First-principles data

Formula	Symmetry	System	Theory	Remark	Result
Lu2CoGa8	P4/mmm	wavelength: 633, thickness: 10	r2SCAN meta-GGA	-	b* 1; C* 1; fraction of incident solar radiation absorbed by a flat surface 35 %; daylight transmittance at a film thickness of 10 nm 14 %; width of the hyperbolic energy window 0.00 eV; variation of reflectance R with polarisation at 633 nm 4 points
hexagonal Ti10Si3As3(10-12)	P-62m	-	r2SCAN meta-GGA	-	specific surface energy 1.78 J/m²
orthorhombic TiGeO4	Cmmm	wavelength: 589	HSE06 hybrid DFT	-	real part of the complex refractive index at 589 nm from HSE06 bands 2.19; birefringence Δn (λ = 589 nm, HSE06 bands) 0.156
tetragonal mercury gallium aluminum selenide (HgGaAlSe4)	I-4	-	HSE06+D3	-	computed smallest direct gap 2.15 eV; crystallographic density D_x 5.91 g cm⁻³; formation energy ΔE_cp relative to the most competing phases 4 meV atom⁻¹
tetragonal zinc beryllium telluride (Zn3BeTe4)	I-42m	temperature: 900, bands: hse06, carriers: electrons, doping: 19	perturbation theory (r2SCAN)	-	high-frequency dielectric constant used as input to AMSET 7.6
Sc8CN3	R-3m	-	r2SCAN meta-GGA	-	G 61 GPa; Young's modulus 153 GPa
Bi8S3	R-3m	-	r2SCAN+D4	-	mean atomic volume 31.1 Å³ per atom
monoclinic silver gallium telluride (Ag2GaTe3)	Cc	-	Boltzmann equation in r2SCAN+rVV10	without scattering by electrons; metallic, and in good metals electrons carry most of the heat; the lattice part leaves out scattering by electrons, so may be too high	κ_lat anisotropy (most conductive over least conductive direction) at T = 300 K in r2SCAN with a dispersion correction 1.14; lattice thermal conductivity along the least conductive direction at 300 K (dispersion-corrected r2SCAN) 1.48 W/m·K; average lattice thermal conductivity at 300 K from the Boltzmann transport equation with r2SCAN 1.57 W/m·K
orthorhombic silver zinc indium telluride (AgZnInTe3)	C2221	-	HSE06 hybrid DFT	-	computed bandgap 1.27 eV
rhombohedral Ni2TlSbO6	R3	-	r2SCAN+U	-	bulk elastic modulus 168 GPa
monoclinic barium bismuth oxide (BaBi2O4)	C2/m	(100) slab	r2SCAN meta-GGA	-	ionization potential 4.98 eV
monoclinic Ba3Si4P6	P21/m	-	r2SCAN meta-GGA	-	net magnetic moment μ 0.00 μ_B/atom
Ruddlesden–Popper Sn2Ba3O7	-	-	AMSET without the carriers' screening of phonons (r2SCAN's bands fitted to HSE06's, with spin-orbit coupling)	-	μ_e (AMSET, 900 K) 8 cm2/V·s; n-type PF_max at 900 K calculated with AMSET 2.2 μW/(cm K²); Seebeck coefficient calculated with AMSET at 900 K and an electron concentration of 10¹⁹ cm⁻³ -307 μV/K; peak n-type ZT at 900 K with an assumed lattice thermal conductivity 0.16; AMSET electron mobility along the second-best axis at 900 K 10 cm2/V·s; inverse electron lifetime due to polar phonons in the impurity-free crystal at 900 K 524.2 per ps
hexagonal gadolinium nickel chloride (Gd2Ni2Cl)	P63/mmc	temperature: 300	r2SCAN+rVV10	-	Γ_4ph/Γ_total of heat-carrying phonons at 300 K (r2SCAN, BTE) 11.9 %; κ-weighted median phonon MFP (r2SCAN, BTE, 300 K) 5.5 nm
monoclinic sodium molybdenum nitride (Na3MoN3)	Cc	-	r2SCAN meta-GGA	-	crystallographic density D_x 3.26 g cm⁻³; formation energy ΔE_cp relative to the most competing phases -57 meV atom⁻¹; cohesive energy 3.86 eV/atom
CdGa4P4S	R3m	-	r2SCAN+rVV10	-	net magnetic moment μ 0.00 μ_B/atom